Simulation summary

[rVV10] TiGaAl₂Sb₂As₂ in No. 115, 2/2 superlattice: total magnetic moment per atom = 0.12 μ_B/atom
[DFT (PBEsol)] HfZrSiGeO8 in P2, 2 + 2 superlattice: directional harmonic mean hole mass ⟨1/mh*⟩⁻¹ = 1.464 mₑ
[DFT (PBEsol)] MgLaScO₄ (magnesium lanthanum scandium oxide) in No. 107, 1/1 superlattice (remark: doubtful): directional harmonic mean hole mass ⟨1/mh*⟩⁻¹ = 3.419 mₑ
[PET-OMat-S (machine-learned potential)] intermetallic AgCuPdSn in No. 6: ΘD (elastic) = 207.1 K
[r2SCAN meta-GGA] ordered Cs₀.₅Rb₀.₅Br in No. 123, 4/4 superlattice: ρ = 4.152 g cm⁻³, mean NN distance = 3.655 Å, cell length a = 4.224 Å, lattice constant c = 33.91 Å, average distance between Cs and its 8 nearest neighbours = 3.706 Å, average distance between Rb and its 8 nearest neighbours = 3.619 Å
[optB88-vdW] SrSe₂ (strontium selenide) in No. 139: electron band mass = 0.45 mₑ
[PBE+D3(BJ)] BiAsSe₂Te, free-standing 2D crystal, two monolayers in the same orientation, tellurium above bismuth: cell length a = 4.021 Å, mean NN distance = 2.833 Å, thickness between the outermost atoms = 16.64 Å, interlayer separation d (center to center) = 9.789 Å
[DFT-LDA] SiSSe, free-standing 2D crystal, two monolayers stacked with a 180° twist, selenium above selenium (remark: doubtful): electron affinity = 5.73 eV